DFT results

wurtzite ZnS containing 8.33 at.% cadmium relative to total cations, σ = 0, single SQS configuration, Zn44Cd4S48
functional: r2SCAN
remark: not checked against measurements
static permittivity perpendicular to c (at fixed strain): 8.34
static permittivity along c (at fixed strain): 8.86
optical permittivity perpendicular to c: 5.36
optical permittivity along c: 5.46

wurtzite GaN with Ca on 4.17% of the cation sites and Sn on 4.17% of the cation sites, stress-free, one quasi-random Ga44Ca2Sn2N48 cell
functional: r2SCAN
remark: not checked against measurements
static permittivity perpendicular to c (at fixed strain): 9.93
static permittivity along c (at fixed strain): 11.08

wurtzite GaN with Zn on 25% of the cation sites and Sn on 25% of the cation sites, stress-free, one quasi-random Ga24Zn12Sn12N48 cell
functional: r2SCAN+rVV10
remark: not checked against measurements; the gap is narrow, which makes responses unsure
static permittivity perpendicular to c (at fixed strain): 11.99
static permittivity along c (at fixed strain): 13.33